DFT results

Within r²SCAN on HSE06 geometries, substitutional Y on the Ge site paired with substitutional N on the O site (Y_Ge–N_O) in α-quartz germanium dioxide in P3₁21, no. 152 (charge 0, spin 1, about C1 symmetry, nucleus: O with 2 Ge at 1.75 Å, 3.17 Å from the atom with the most spin) (remark: in a test radical the isotropic part was over 25% off the all-electron value) is found to have a ¹⁷O A_iso of -3.82 MHz and an anisotropic ¹⁷O hyperfine coupling constant b (A∥ = a + 2b) of -1.04 MHz.